Computed values

Q: What does HISS give for a (110) slab of Zr5TaZn4 (P4/mmm) (9.4 Å film)?
A: The work function is 4.1 eV.

Q: What does DFT-r2SCAN give for the neutral H interstitial in BaTiN2 (P4/nmm) (32-atom cell, from the pure elements)?
A: The formation energy is 0.8 eV.

Q: What does r2SCAN+D3(BJ) give for ZrPtS3Se (P3m1)?
A: The volume is 21 Å³/atom.

Task: estimate the r2SCAN+D3(BJ) result for Y4RuCu2Zn (R-3m).
Answer: density of states within about 0.2 eV of the Fermi level 0.638 states/eV per atom

Q: What does DFT-HSE06 give for the (110) surface of Rh4Pt (I4/m) (8.5 Å film)?
A: The calculated band gap is 0.0 eV.

Task: estimate the r2SCAN+D4 result for an atomically thin sheet of Mg2Al2Se3Te2 (P-3m1) (1 layer).
Answer: cleavage energy 0.2 J/m2

Q: What does SOGGA give for a slab model of the (100) surface of CaZn2Al2 (about 8 Å thick, with Ge for the outermost Al)?
A: The work function is 3.9 eV.

Task: estimate the DFT-PBEsol result for a (110) slab of Fe3Co2Ni3 (P4mm) (6.9 Å film).
Answer: surface energy 2.7 J/m2

Task: estimate the optPBE-vdW result for a Si atom occupying a N lattice site in La4NS3Cl3 (P6_3mc) (1 in 4).
Answer: net spin moment of the cell 1 μB and largest spin moment on one atom 0.198 μB

Q: What does WC give for MoPt2Ag (P4/mmm) (remark: doubtful: it includes the strain energy of another functional's geometry)?
A: The formation energy is -0.2 eV/atom.

Task: estimate the optB88-vdW result for a (010) slab of Pb4SnSSe4 (C2/m) (4.3 Å film) (remark: doubtful: it includes the strain energy of another functional's geometry).
Answer: surface energy 0.4 J/m2

Task: estimate the OFR2 result for Ta2NbW6Al3 (Immm) (remark: doubtful: it includes the strain energy of another functional's geometry).
Answer: energy of mixing from TaW2Al and NbW2Al in the Fm-3m structure -0.977 meV/atom

Task: estimate the rMS-RPBEl result for CaMgCu2P2 (P-3m1) (remark: doubtful: it includes the strain energy of another functional's geometry).
Answer: formation energy -0.6 eV/atom

Task: estimate the r2SCAN+SOC result for a Na atom occupying a Sr lattice site in SrAuSbSe3 (P2_1/m) (1 in 4) (remark: doubtful: it includes the strain energy of another functional's geometry).
Answer: substitution energy 2.4 eV

Q: What does AM05 give for Mg4ZrTiO8 (P-1) (remark: doubtful)?
A: The electron effective mass is 3.07 m_e.

Q: What does SOGGA give for La8Ge5Sn (I-4)?
A: The density of states within about 0.4 eV of the Fermi level is 0.611 states/eV per atom.

Task: estimate the DFT-PBEsol result for an Ir atom occupying a Co lattice site in TiCoNi2 (P4/mmm) (1 in 8).
Answer: lattice constant a 3.524 Å, lattice constant c 3.650 Å, mean distance from the doped site to its 12 nearest neighbours 2.561 Å and change in volume per atom 1.359 %

Q: What does rVV10 give for a Bi atom occupying a Se lattice site (site 6 of 9) in Ti2Sn3SSe9 (P1) (1 in 18)?
A: The substitution energy is -0.1 eV.

Task: estimate the vdW-DF3-opt2 result for chalcopyrite AgInS2 (I-42d).
Answer: calculated widest gap near the Fermi level 0.276 eV and calculated gap between filled and empty levels 0.276 eV
Experiment gives it a band gap of 1.9 eV (chalcopyrite).

Q: What does vdW-DF give for a (100) slab of Sr2Mn3As2O2 (I4/mmm) (5.8 Å film) (remark: doubtful: it includes the strain energy of another functional's geometry)?
A: The surface energy is 1.1 J/m2.

Task: estimate the WC result for Sr4Ag (Fmmm).
Answer: volume 39 Å³/atom

Q: What does DFT-PBEsol give for a (110) slab of IrRh4 (I4/m) (8.5 Å film)?
A: The density of states within about 0.2 eV of the Fermi level is 1.423 states/eV per atom.

Task: estimate the DFT-HSE06 result for Ta2Sn (I4/mmm).
Answer: density of states within about 0.2 eV of the Fermi level 0.321 states/eV per atom and mean Fermi velocity 6.389 10⁵ m/s

Q: What does TM give for a (10-10) film of Zr3C2N (about 8 Å thick ({211} on the underlying cubic axes), with O for the outermost C)?
A: The work function is 3.6 eV.

Task: estimate the DFT-r2SCAN result for a (010) slab of Ca3FeN3 (Cmcm) (9.9 Å film).
Answer: ionization potential 2.1 eV

Task: estimate the HSE06+D3(BJ) result for an atomically thin sheet of Hf2VTe6 (C2/m) (2 layers).
Answer: spin polarisation near the Fermi level 18.64 % and largest spin moment on one atom 2.000 μB

Task: estimate the r2SCAN+D4 result for the (11-20) surface of BaCdOPo (P63mc) (6.7 Å film) (remark: doubtful: it includes the strain energy of another functional's geometry).
Answer: surface energy 0.4 J/m2

Task: estimate the DFT-r2SCAN result for a neutral vacant S site (site 2 of 5) in Cd4Zn2S5Te (P3m1) (36-atom cell).
Answer: mean outward shift of the defect site's first shell of neighbours -0.402 Å and largest shift of a host atom 0.647 Å

Q: What does mTASK give for a Ru atom occupying a Ge lattice site in hexagonal GeSb4Te7 (1 in 4)?
A: The calculated widest gap near the Fermi level is 0.334 eV and the calculated gap between filled and empty levels is 0.334 eV.
Measurements on GeSb4Te7 (amorphous) find an optical gap of 0.5 eV (film, optical transmission).

Q: What does DFT-PBEsol give for a (111) slab of Li2PtH6 (Fm-3m) (11.4 Å film)?
A: The surface energy is 0.2 J/m2.

Q: What does optB86b-vdW give for a (100) slab of ScIrGa (Pnma) (6.3 Å film) (remark: doubtful: it includes the strain energy of another functional's geometry)?
A: The surface energy is 1.7 J/m2.

Q: What does DFT-HSE06 give for a neutral O interstitial in Sr4Mg3 (P6/mmm) (42-atom cell)?
A: The density of states within about 0.4 eV of the Fermi level is 0.827 states/eV per atom.